r²SCAN gives carbon incorporated on the oxygen sublattice adjacent to nitrogen incorporated on the oxygen sublattice in monoclinic HfO2 (charge +3, at a 3-fold site of O, C1 symmetry, atom: the defect's C, with 1 N and 2 Hf as neighbours) a single-atom spring constant k_max along the stiffest direction with all other atoms clamped of 104.7 eV/Å², an on-site force constant along the intermediate principal axis (all other atoms fixed) of 8.70 eV/Å² and an on-site force constant along the softest direction (all other atoms fixed) of 4.22 eV/Å². PBEsol gives TiO2 crystallized in the anatase phase ((001) film at -1% biaxial strain, space group I41/amd, the ideal anatase cell's axes a ≤ b) (remark: not checked against measurements) a length of lattice vector a of 3.732 Å, a unit-cell dimension b of 3.732 Å, a c lattice parameter of 9.706 Å and a volume per f.u. of 33.80 Å³. harmonic transition-state theory on optB88-vdW//rev-vdW-DF2 gives CH3CH2OH* + Cl* → CH3CH2O* + HCl* on W(110) (remark: the same calculation in rev-vdW-DF2 missed its lab check on barriers; a lower path, on which other bonds change too, may exist) a log10 of the forward reaction rate per site in s⁻¹ at unit coverages and 200 °C of 1.4, a log10 of the forward reaction rate per site in s⁻¹ at unit coverages and 300 °C of 3.7, a log10 of the forward reaction rate per site in s⁻¹ at unit coverages and 400 °C of 5.2 and a log10 of the reverse reaction rate per site in s⁻¹ at unit coverages and 300 °C of 9.1. LAK on r2SCAN geometries predicts that an In atom (bonded to 6 O; 3.82 Å from the defect) at interstitial H (charge -1; as H on metal; nearest metals Zn at 1.8 Å, In at 1.8 Å, Zn at 3.0 Å, Ga at 3.0 Å and In at 3.0 Å) in amorphous In-Ga-Zn-O (In:Ga:Zn = 2:1:2) (remark: such values missed their lab check, which had only other elements; a learned potential made the glass; usually not the lowest form at this charge; includes a lasting rearrangement of the glass) has a nuclear quadrupole interaction constant C_Q(¹¹⁵In) of 183 MHz. r²SCAN gives an O atom (bonded to 1 In, 1 Ga and 1 Zn; 3.71 Å from the defect) at an O vacancy holding two H (charge +2; as one H on metal and a hydroxyl; the missing O was bonded to 2 In, 1 Ga and 1 Zn; nearest metals Ga at 1.7 Å, Zn at 2.0 Å, In at 2.6 Å, In at 2.9 Å and Ga at 3.1 Å) in low-density amorphous InGaZnO4 (5.53 g/cm³) (remark: not checked against measurements; a learned potential made the glass; without the cell's charged background, about 0.2 eV higher per unit of positive charge; with the core hole its sign may differ) a ΔEB(O 1s, initial state) with respect to the pristine-film O average of -0.15 eV and an O 1s binding energy shift without final-state effects, relative to the same atom in the absence of the defect of 0.04 eV. scalar-relativistic PBE0 gives a single gas-phase pair of neutral Sr atoms (lowest electronic state found, relative to the separate atoms) (remark: not checked against measurements) an interatomic potential at 1.3 Å of 70.12 eV, an interatomic potential at 1.4 Å of 49.99 eV, an interatomic potential at 1.5 Å of 36.08 eV, an interatomic potential at 1.6 Å of 26.29 eV, an interatomic potential at 1.8 Å of 14.22 eV and an interatomic potential at 2 Å of 8.082 eV. ωB97M-V//r2SCAN+rVV10 predicts that the reaction Mg(NH3)* + 2 F* → Mg vacancy + MgF2(NH3)(g) at a top Mg atom (originally bonded to 5 F) on MgF2(110) facet (1.58 nm² cell) (remark: not checked against measurements) has a desorption energy (E_des) of the etch product of 6.10 eV. PBEsol gives carbon at an interstitial site in diamond cubic Si (space group No. 227) (charge +1, 1 unpaired electron) (remark: from a small supercell, whose images affect the defect strongly) a C self-force constant along the softest principal axis of 2.8 eV/Å², a middle eigenvalue of the on-site force-constant matrix of C of 24.3 eV/Å² and an on-site force constant of C along the stiffest direction of 27.8 eV/Å². HSE06-D3//r2SCAN+rVV10 gives H2O/Ge(111):H, with each top-layer Ge bonded to a single H (coverage 0.80 per nm², intact) (remark: not checked against measurements) an Ead (negative values indicate attraction to the surface) of -0.11 eV. r²SCAN gives Al on Ti's site in a stack of monoclinic HfO2(010) between TiN(001) electrodes (in the electrode's outer plane at interface 1, at a site bonded to 5 N + 1 O, 9.4×10¹³ per cm²) (remark: one site in one model; not checked against measurements) a formation energy at the Fermi level of the electrode, with fcc Al and hcp Ti as reservoirs of 1.47 eV. rev-vdW-DF2 predicts that the reaction ring-C6* → chain-C6* on Si-terminated tetragonal WSi2(112) (chain-C6: a chain of bare carbon atoms, ring-C6: a ring of bare carbon atoms) (remark: not checked against measurements; the surface itself rearranges; a pose that displaces a surface atom is lower) has a ΔE_rxn (species adsorbed separately) of -1.83 eV. transition-state theory on r2SCAN+rVV10 predicts that the reaction O-[C5H13O2Si]* + HfCp(NMe2)3 → O-Hf(C5H5)(NMe2)2* + [C5H13O2Si]NMe2 (HfCp(NMe2)3 = (cyclopentadienyl)tris(dimethylamido)hafnium) at a full inhibitor layer of trimethoxy(propyl)silane (bound by Si(nPr)(OMe)3 + H* → SiC5H13O2* + CH4O; 2.8 per nm²), less one molecule per cell, on amorphous SiO2 surface with an OH density of 4.1 nm⁻² (1.45 nm² cell, gas at 10 Pa) (remark: not checked against measurements; an unconfirmed saddle; one patch of a glass that a learned potential made; the separated products may be too high; the slab has a lower form; with estimated vibrations) has a log10 of the site-normalised net rate (s⁻¹) at 150 °C, parallel reactions not considered of -26.2, a log10 of the site-normalised net rate (s⁻¹) at 250 °C, parallel reactions not considered of -22.1 and a log10 of the site-normalised net rate (s⁻¹) at 350 °C, parallel reactions not considered of -19.4. B2GP-PLYP-D3(BJ)//ωB97X-D3(BJ) predicts that the reaction GaF(g) → Ga(g) + F(g) (remark: not checked against measurements) has a bond strength (BDE, 0 K) of 5.98 eV. HSE06 predicts that antimony incorporated on the selenium sublattice in 2H-MoSe2 (with the pure elements as reservoirs) (remark: not checked against measurements) has a formation energy (EF = Eg/2) of 1.60 eV, a ground-state defect charge for EF − EV = Eg/2 of -1 e, an energy of formation for net charge 0 with the electron chemical potential at the VBM of 2.15 eV and an energy of formation for net charge -1 with the electron chemical potential at the VBM of 2.30 eV. CCSD(T)//ωB97X-D3(BJ) predicts that the gas-phase dissociation SiHEt3 → SiHEt2 + C2H5 (remark: not checked against measurements) has a bond strength (BDE, 0 K) of 3.72 eV. r²SCAN gives copper incorporated on the zinc sublattice adjacent to hydrogen at an interstitial site in wurtzite ZnO (space group No. 186) (charge 0, atom: O with 3 Zn at 1.94 Å and 1 Cu at 2.28 Å, 2.3 Å from the defect) a ground-state Bader charge of O of -1.26 e and a change in O Bader charge relative to the perfect crystal of 0.01 e. RPBE gives B on Si's site in TiSi (space group Pnma) (remark: not checked against measurements) a formation energy above that of the most favorable B site, at the Ti-rich extreme where the formation energy of a native defect falls to zero of 0.00 eV, a formation energy above that of the most favorable B site, at the Si-rich extreme where the formation energy of a native defect falls to zero of 0.72 eV and a formation energy relative to the most stable B site, at the midpoint of the chemical potential range of 0.00 eV. RPBE-D3//r2SCAN+rVV10 predicts that MoO2Cl2 adsorbed on bare rutile-phase SnO2(110) (coverage 0.78 per nm², reacted: split into MoO2Cl (on O and Sn) and Cl (on Sn), 1 Mo-Cl bond opened) (remark: not checked against measurements; depends on the slab's thickness; other products may be lower) has an energy change on reactive adsorption of the gas-phase molecule (negative if exothermic) of -2.27 eV. PBEsol on HSE06 geometries predicts that Cr on Si's site in beta-Si3N4 (space group P63/m) (charge -1, spin 3/2, about Cs symmetry, nucleus: Si with 4 N at 1.68 to 1.74 Å, 3.1 Å from the atom with the most spin) has a site spin magnetisation (Voronoi-cell integration) of 0.016 electrons. r2SCAN+rVV10 predicts that the reaction P=O + HF → P(F)-OH of one molecule with one P=O bond in amorphous Si28B6P4O75 (BPSG, 3 B : 2 P : 14 Si) (at one 1.46 Å bond picked for a low transition state and for a low product, with the attacked P bonded to 4 O, and the double bond's O to 1 P) (remark: barely checked against measurements; the glass is a bond-switching model; other bonds change too; probably about 0.2 eV too low, to judge by coupled cluster on molecules; the highest of 2 saddles) has a saddle-point energy (isolated molecule + pristine glass taken as zero) of -0.03 eV and an energy barrier relative to the most stable pre-reaction complex at the bond of 0.53 eV. r2SCAN-D4//ωB97X-D3(BJ) predicts that the gas-phase dissociation SiH2(SMe) → SiH(SMe) + H (remark: not checked against measurements) has a bond strength (BDE, 0 K) of 2.41 eV. r²SCAN gives ZnO (P63mc) with Ga on 2.78% of the Zn sites (1.2×10²¹ cm⁻³) (periodic array of neutral dopants, at the undoped r2SCAN lattice, no spin-orbit coupling) (remark: not checked against measurements) a Fermi level referenced to the CBM in the charged, jellium-compensated undoped cell with as many conduction electrons of 1.222 eV. RPBE//rev-vdW-DF2 gives atomic H adsorbed on Si-terminated tetragonal MoSi2(112) precovered with 2.4 N(CH3)2 per nm² (1.24 nm² cell) (remark: the same calculation in rev-vdW-DF2 missed its lab check on clean surfaces) a formation energy E_f with respect to gaseous H2 of -0.35 eV and an E_ads − E_ads(clean surface), positive if weaker of 0.13 eV. PBEsol + transition-state theory with r2SCAN vibrations predicts that AlPd (space group No. 198) (stoichiometric crystal) (remark: the same calculation in r2SCAN missed its lab check on diffusion in compounds) has an Arrhenius activation energy of the Al net-transport diffusion coefficient (not the tracer one) at 300 °C of 2.98 eV, a log₁₀ of the Al diffusivity for net mass transport (not the tracer diffusivity) in cm²/s at 100 °C of -41.1, a log₁₀ of the Al diffusivity for net mass transport (not the tracer diffusivity) in cm²/s at 300 °C of -27.0 and a log₁₀ of the Al diffusivity for net mass transport (not the tracer diffusivity) in cm²/s at 400 °C of -23.1.